Simulation summary

Task: estimate the rSCAN result for Li4I3Cl in Pm-3m (remark: doubtful: it includes the strain energy of another functional's geometry).
Answer: E_mix (ref. LiCl and LiI, both Fm-3m) 55.58 meV per atom